Calculations on an As_O center in monoclinic zirconium dioxide [P2_1/c] (charge 0, spin 1/2, on the O site with 3 Zr at a mean 2.09 Å, about C1 symmetry, nucleus: Zr with 6 O at 2.07 to 2.29 Å and 1 As at 2.53 Å, 2.53 Å from the atom with the most spin) with DFT-HSE06 (remark: this charge is never the stable one; the isotropic part is numerically unsure by about 3 MHz; the isotropic part lacks core polarization) yield a ⁹¹Zr principal hyperfine coupling constant of smallest magnitude of -42.7 MHz, an A(⁹¹Zr) principal value (middle in magnitude) of -45.2 MHz and a ⁹¹Zr principal hyperfine coupling constant of largest magnitude of -69.8 MHz.